First-principles data

| Formula | System | Functional | Remark | Apparent activation energy relative to the gas-phase reactant [eV] |
|---|---|---|---|---|
| HCOOH(a) → COOH(a) + H(a) on the Mo(110) surface with a preadsorbed oxygen density of 10.7 atoms/nm² | 1.12 nm² of surface per periodic cell | RPBE//rev-vdW-DF2 | the layer has a lower arrangement that the search missed; the barrier may be far too high, as the path may not begin at the reactant's lowest pose; counts from the reactant's rearranged layer; the top may be too high, as its layer is in a higher form than the reactant's; any barrier to entering the layer is left out | 0.64 |
| the reaction N2H4* → 2 NH2* on Ru(0001) precovered with 1.9 (EtCp) per nm² | 1.59 nm² cell | r²SCAN+rVV10//rev-vdW-DF2 | the same calculation in rev-vdW-DF2 missed its lab check on clean surfaces' barriers; any barrier to entering the layer is left out | -0.94 |
| loss of one H atom from adsorbed C2H4 to the Rh(111) surface, leaving CH2CH* and H*, at a CH precoverage of 4.0 per nm² | 1.01 nm² of surface per periodic cell | RPBE//rev-vdW-DF2 | any barrier to entering the layer is left out | 0.22 |